Computed values

compound & symmetry & case & method & remark & result \\
\hline
substrate-free ZrO$_{2}$ film 6 cation layers thick, cut parallel to the (101) plane of the tetragonal P42/nmc crystal & - & hkl referred to a 3.6×3.6×5.2 Å cell, p(1×2) surface cell, clean surfaces, 2 La substituting Zr and 1 O vacancy per 91 Å², dopants in cation layer 2 & PBEsol on r2SCAN+rVV10 geometries & not checked against measurements & energy to incorporate lanthanum from hexagonal La$_{2}$O$_{3}$ while expelling monoclinic ZrO$_{2}$ -0.457 eV per La; doping-induced shift of the dopant-side vacuum level relative to the far-side vacuum level -0.78 eV \\
iridium & Fm-3m & unsupported nanowire of diameter 0.44 nm with its axis along [111], made, alternative magnetic configuration, 7 atoms per period, site moments of up to 0.79 μ_B totaling 4.14 μ_B & PBEsol on rescaled r2SCAN geometries & not checked against measurements; another spin state competes & G$_{ball}$/A (300 K, transport along the wire) 0.383 ×10¹⁵ S/m² \\
beta-gallium sesquioxide & - & Be–Ca defect pair (Be$_{\mathrm{Ga}}$–Ca$_{\mathrm{Ga}}$), charge state 0, on 6-fold and 4-fold coordinated Ga sites, C1 symmetry & PBEsol at r2SCAN's lattice & - & average Be–O bond length over 2 bonds to the defect Be 1.576 Å; length of the defect's O-O bond 1.497 Å \\
hydrogenated amorphous silicon (a-Si:H) containing 10% hydrogen (H$_{12}$Si$_{108}$ supercell) & - & reaction Si-H + H2S → Si-SH + H2 of one molecule with one Si-H bond, one bond (d = 1.5 Å) picked for its low-lying product, attacked Si with 1 H and 3 Si neighbours, leaving H with 1 Si neighbours & transition-state theory on r2SCAN+rVV10 & not checked against measurements; a learned potential made the glass; other bonds change too; may be several orders of magnitude too high; includes the molecule's move from another atom, where it may react more easily; no tunnelling or back reaction & decadic logarithm of the rate coefficient in s⁻¹ for a molecule in the site neighbouring the bond at 25 °C -16.2 \\
gallium mononitride & P6$_{3}$mc & Cd substituting for Ga at a mixed (a+c) threading dislocation, 1/3⟨11-23⟩(1-100) slip system, dislocation line along [0001], lowest-energy core configuration found, 1 defect per 10.4 Å of dislocation length & DFT (r2SCAN) & - & d$_{NN}$(Cd) at the dislocation core, q = -1 2.28 Å; Löwdin atomic charge of Cd at the dislocation core (defect charge state -1) 1.50 e; distance from the dislocation core center to the most stable site, q = -1 3.7 Å; percentage excess in Voronoi volume, in the pristine core, at its preferred site in charge state -1 16.0 % \\
In-Ga-O in the amorphous phase (In:Ga at. ratio 2:1) & - & O atom (bonded to 3 In and 1 Ga; 3.41 Å from the defect) at an O vacancy (charge +2; the missing O was bonded to 4 In; nearest metals In at 2.3 Å, In at 2.3 Å, In at 2.5 Å, In at 2.7 Å and Ga at 3.8 Å) & HSE06 on r2SCAN geometries & such values missed their lab check; a learned potential made the glass & ¹⁷O NMR quadrupolar coupling parameter C_Q -1.71 MHz \\
interstitial C atom close to the interface between SiO$_{2}$ and 4H-SiC(1-100) & - & in a-SiO$_{2}$, 1.0 Å from interface 2, bonded to 1 C + 3 Si for q = +2 and 1 C + 2 Si for q = -2 & hybrid DFT (HSE06) & one site in one model; a metastable level; its depth differs with its charge; this method missed its lab check & position of the +2/+1 charge transition level relative to the valence-band maximum of 4H-SiC 0.41 eV; +2/+1 transition level below the CBM of 4H-SiC 2.72 eV; (+2/+1) charge transition level above the VBM of amorphous SiO$_{2}$ 2.88 eV; trap depth below the conduction band of amorphous SiO$_{2}$, +2/+1 transition 4.59 eV \\
AlN(10-10), with one NH2 on each top Al and one H on each top N & - & band of the symmetric N-C stretch of CH3 bonded to N (3 modes per cell) at the reacting site after the step N-H* + Hf(NMe2)4 → N-Hf(NMe2)3* + HNMe2, 0.9 nm² cell & DFT (PBEsol) & not checked against measurements; the product may have lower forms; rough, from few k-points & infrared intensity per cell, sum of the two in-plane polarizations 440 km/mol \\
the reaction AlH* → Al* + H* on Al-terminated NiAl(100) & - & - & rev-vdW-DF2 & - & Al-H bond length in the transition state (breaking bond) 2.79 Å; magnitude of the imaginary frequency at the transition state in the rigid-slab approximation 443 cm^-1; q$_{Bader}$(ads) at the TS -0.66 e; ΔZPE‡ (forward) -0.04 eV \\
Rh in place of one Ti atom 2.2 Å below the Ti(0001) surface & - & - & rev-vdW-DF2 & this method missed its lab check on pure metals; magnetic, but relaxed without spin & energy to replace one titanium atom with rhodium using the elemental solids as reservoirs -0.98 eV; segregation energy relative to the equivalent site 4.5 Å below the surface (negative if this site is favored) 0.11 eV \\
In-Zn-O in the amorphous phase (In:Zn at. ratio 5:1) & - & O atom (neighbours In at 2.08 Å (which has 4 O), In at 2.20 Å (5 O), In at 2.23 Å (5 O), In at 2.23 Å (6 O); 2.69 Å from the defect) at an O vacancy holding one H (charge +1; as H on metal; the missing O was bonded to 2 In and 2 Zn; nearest metals Zn at 1.9 Å, In at 2.2 Å, In at 2.3 Å, Zn at 2.7 Å and In at 3.8 Å) & r2SCAN ΔSCF & not checked against measurements; a learned potential made the glass; without the cell's charged background, about 0.2 eV higher per unit of positive charge & ΔE$_{B}$(O 1s) with respect to the pristine-film O average 0.19 eV \\
ordered Hf$_{0.5}$Zr$_{0.5}$O$_{2}$ & Pc & Ga–vacancy defect pair (Ga$_{\mathrm{Hf}}$–V$_{\mathrm{O}}$), polar orthorhombic phase, Hf and Zr in alternate (001) planes, charge -2, spin 1/2, on the O site with 2 Hf and 1 Zr at a mean 2.11 Å, about C1 symmetry, nucleus: Zr with 7 O at 2.05 to 2.30 Å, with the most spin & hybrid DFT (HSE06) & not checked against measurements & ⁹¹Zr quadrupole coupling constant C$_{Q}$ 25.0 MHz; EFG asymmetry (V$_{xx}$ − V$_{yy}$)/V$_{zz}$ 0.78 \\
Si$_{3}$H$_{8}$* → SiH$_{3}$SiH$_{2}$SiH$_{2}$* + H* over Si-terminated Mo$_{3}$Si(110) in the presence of 3.0 CO per nm² & - & periodic surface cell of 1.35 square nanometres & RPBE//rev-vdW-DF2 & - & reverse barrier referenced to the products adsorbed separately 0.19 eV; E$_{a}$,app (from the gas-phase reactant) -0.66 eV; ΔΔE_TS (covered − clean, each vs. gas phase) 0.12 eV \\
fluorinated wurtzite ZnO(10-10) with 11.9 F per nm² & - & C atom (in C5HF6O2; bonded to O and 2 C; one of 2 alike) of reacted hexafluoroacetylacetone (enol) (split into C5HF6O2 (on Zn) and H (on O)), θ = 0.75 nm⁻² & r2SCAN on r2SCAN+rVV10 geometries & the surface is metastable, as it has a lower form; other products may be lower; less sure, as electrons probably drifted into a level that the hole pulls down & Bader charge on core-ionised C, counting the hole's positive charge -0.28 e; Bader electron gain ΔN of the adsorbate in response to core ionization (overestimates the transferred charge) 0.27 \\
rhombohedral LaAlO3 & R-3c & Mg on Al's site next to N on O's site, charge +2, C1 symmetry, local vibrational mode: the 2nd highest of 2 found about its light atoms & PBEsol at r2SCAN's lattice & its lab check passed, but had no case like this & harmonic vibrational wavenumber 863 cm^-1 \\
Sc- and P-codoped o-Hf$_{0.5}$Zr$_{0.5}$O$_{2}$ (Pca2₁), Sc at 6.25% and P at 6.25% of the cation sublattice & - & fully relaxed, one Hf$_{14}$Zr$_{14}$Sc$_{2}$P$_{2}$O$_{64}$ special quasirandom structure (SQS), single-domain, x_1 along the long axis and x_3 along P, with P referenced to fluorite & DFT-LDA & not checked against measurements; uncertain, as one strain is very soft; linear only in small strains; functionals disagree widely & d33 -0.5 pm/V \\
ordered Ga$_{0.75}$Al$_{0.25}$P & P-43m & substitutional Ir on the Ga site (Ir$_{\mathrm{Ga}}$), ordered alloy & DD-RSH-CAM & a lower state may be missing & emission linewidth at 300 K for electron capture by the +1 charge state 0.28 eV \\
In-Ga-O in the amorphous phase (In:Ga at. ratio 1:2) & - & O atom (bonded to 1 In and 3 Ga at 1.91 to 2.32 Å), quenched, defect-free, sample ID 7 & HSE06 on r2SCAN geometries & such values missed their lab check; a learned potential made the glass & ¹⁷O NMR quadrupolar coupling parameter C_Q 3.04 MHz \\
Al(C$_{2}$H$_{5}$)F$_{2}$ on Al/Ru-terminated RuAl(110) & - & - & rev-vdW-DF2 & this method missed its lab check & adsorption energy E$_{ads}$ (negative = bound) -1.84 eV; formation energy ΔE$_{f}$ with respect to solid aluminum and gaseous CH$_{4}$, HF and H$_{2}$ -3.10 eV \\
NH2 adsorbed on bare ZrN(100) & - & coverage 0.73 per nm², intact & r2SCAN+rVV10 & the program warned about an electronic state & d$_{min}$(N_ads-Zr_surf) 2.38 Å; largest change in nitrogen-hydrogen bond length on adsorption -0.008 Å \\
hydrogenated amorphous silicon carbide (SiC:H) with 42% H (modelled as Si40C44H60) & - & reaction Si-C + H2S → Si-SH + H-C of one molecule with one Si-C bond, at one 1.9 Å bond picked for a low transition state, with the attacked Si bonded to 4 C, and the leaving C to 4 Si at angles of 84°, 104° and 136° to the bond & PBE0-D3(BJ) on r2SCAN+rVV10 geometries & the same calculation in r2SCAN+rVV10 missed its lab check on reaction energies; the glass is a bond-switching model & ΔE$_{rxn}$ (vs. free molecule + empty glass, negative = favourable) 0.43 eV \\
Hf$_{0.5}$Zr$_{0.5}$O$_{2}$:Mg (Pca2₁, 6.25% cation-site substitution, 3.12% of O sites vacant for charge balance) & - & (001) film, 0% biaxial strain, Hf$_{15}$Zr$_{15}$Mg$_{2}$O$_{62}$ SQS cell, homogeneous polarization switching via Pbcm with O crossing the cation planes & DFT (r2SCAN) & not checked against measurements & activation barrier for ferroelectric switching 169.7 meV per formula unit; E$_{reversed}$ − E$_{initial}$ (dopants fixed in place) 18.6 meV per formula unit; c-axis spontaneous polarization, half the polarization change on switching 70.0 μC/cm2 \\
bixbyite In$_{2}$O$_{3}$(111) fluorinated to 3.4 bridge-bonded F atoms nm⁻² & - & C atom (in C5HF6O2; bonded to O and 2 C; one of 2 alike) of reacted hexafluoroacetylacetone (enol) (split into C5HF6O2 (on In) and H (on O)), θ = 0.56 nm⁻² & HSE06 ΔSCF on r2SCAN+rVV10 geometries & not checked against measurements; other products may be lower; less sure, as electrons probably drifted into a level that the hole pulls down & core-level C 1s binding-energy shift (relative to C bonded to O and 2 C in gaseous Hhfac, a mean over 2 such atoms) -1.29 eV \\
amorphous indium gallium zinc oxide with an atomic ratio of In:Ga:Zn = 3:2:1 & - & O atom (neighbours Ga at 1.89 Å (which has 4 O), Ga at 1.93 Å (3 O), Zn at 2.02 Å (5 O), In at 2.35 Å (5 O); 2.51 Å from the defect) at an O vacancy holding one H (charge +1; as H on metal; the missing O was bonded to 2 In, 1 Ga and 1 Zn; nearest metals Ga at 1.9 Å, Zn at 2.1 Å, In at 2.3 Å, In at 2.7 Å and In at 3.2 Å) & HSE06 ΔSCF on r2SCAN geometries & not checked against measurements; a learned potential made the glass; without the cell's charged background, about 0.2 eV higher per unit of positive charge & ΔE$_{B}$(O 1s) with respect to the pristine-film O average 0.45 eV \\
amorphous indium gallium zinc oxide with an atomic ratio of In:Ga:Zn = 4:1:1 & - & O atom (bonded to 2 In and 1 Ga; 2.93 Å from the defect) at interstitial H (charge +1; as a hydroxyl; nearest metals In at 2.6 Å, In at 2.7 Å, In at 2.7 Å, In at 3.0 Å and In at 3.1 Å) & DFT (r2SCAN) & not checked against measurements; a learned potential made the glass; without the cell's charged background, about 0.2 eV higher per unit of positive charge; with the core hole its sign may differ & O 1s binding energy shift without final-state effects, relative to the O average in the defect-free film 0.16 eV; O 1s BE shift (initial state only, same atom, defective minus pristine) 0.13 eV \\
free-standing HfO$_{2}$ slab (parent phase: polar orthorhombic Pca21, orientation: (010), cation layers: 6) & - & polar axis c, 2×1 cell, bare, doped with 1 Si for Hf per 53 Å² cell, dopants in the outermost cation layer at the face with the higher vacuum level before doping & LDA on r2SCAN+rVV10 geometries & the same calculation in r2SCAN+rVV10 missed its lab check & Si segregation energy relative to the slab centre (negative if favourable) -1.284 eV per Si \\
ClF$_{3}$ adsorbed on H-terminated Si(110), with one H on each top Si atom & - & adsorbed as the whole molecule, 0.80 per square nanometre & r2SCAN+rVV10 & at best metastable, as a reacted form is lower in r2SCAN+rVV10 & Bader charge on the adsorbate (net, positive for electron loss) -0.22 e; change in vacuum level on adsorption 0.59 eV \\
gaseous ZnMe(O2CH) & - & name: (formato)(methyl)zinc & binary-encounter-Bethe (BEB) theory on G0W0 levels//ωB97X-D3(BJ) & this method missed its lab check & peak total electron-impact ionisation cross-section 10.9 Å² \\
O diffusion along the coincidence interface of Mo(110) with TiN(001) & - & 12:10 coincidence cell, rotation angle 26.2°, TiN strained by -1.9% and -4.1% & RPBE & the same calculation in r2SCAN missed its lab check; an idealized interface & Q = E$_{f}$ + E$_{m}$ along [-111] (E$_{f}$ = 0 if no defect must form) 1.18 eV; Q = E$_{f}$ + E$_{m}$ along [1-12] (E$_{f}$ = 0 if no defect must form) 1.18 eV \\
H$_{2}$ on nickel-terminated δ-Ni$_{2}$Si(100) (axes b < a < c) with a pre-existing chlorine coverage of 5.7 atoms per nm² & - & periodic surface cell of 1.05 square nanometres & r2SCAN+rVV10//rev-vdW-DF2 & the same calculation in rev-vdW-DF2 missed its lab check on clean surfaces & adsorption energy E$_{ads}$ (negative = bound) -0.74 eV; ΔE$_{ads}$ relative to the clean surface (positive = weaker adsorption) -0.01 eV \\
entrance-channel complex of the gas-phase NiCl$_{2}$ + SiH(CH$_{3}$)$_{3}$ → NiHCl + SiCl(CH$_{3}$)$_{3}$ exchange reaction & - & in the S = 1 spin state & ωB97M-V//ωB97X-D3(BJ) & not checked against measurements & enthalpy relative to the separated reactants at 298 K -59.8 kJ mol⁻¹ \\
cubic SrTiO3 & Pm-3m & Ga on Ti's site & DD-RSH-CAM & this method missed its lab check & E(+/-) - E$_{VBM}$ 1.13 eV; E$_{CBM}$ - E(+/-) 3.14 eV \\